Calculated properties

| Compound | Symmetry | Case | Functional | Largest moment of an atom by PBEsol+U+V [μB] |
|---|---|---|---|---|
| Ba2CuTcO5 | #47 | element: Tc | PBEsol+U+V (U and V by linear response) | 1.58 |
| Li4IrO4 | #47 | element: Ir | PBEsol+U+V (U and V by linear response) | 1.01 |
| Sr2CrRuO6 | R-3 | element: Cr | PBEsol+U+V (U and V by linear response) | 2.35 |
| Cs2CoO3 | #12 | element: Co | PBEsol+U+V (U and V by linear response) | 2.77 |
| BaMnO2 | #14 | element: Mn | PBEsol+U+V (U and V by linear response) | 3.93 |
| LiNi2FeO4 | #123 | element: Fe | PBEsol+U+V (U and V by linear response) | 3.91 |
| MgFe2F6 | #12 | element: Fe | PBEsol+U+V (U and V by linear response) | 3.44 |
| Mg2CoF6 | #136 | element: Co | PBEsol+U+V (U and V by linear response) | 2.62 |